Computed values

formula  symmetry  functional  formation energy from the elements [eV per atom]
ordered Hf0.5Ti0.5NBr0.25Cl0.75  Pm  optB88-vdW  -1.98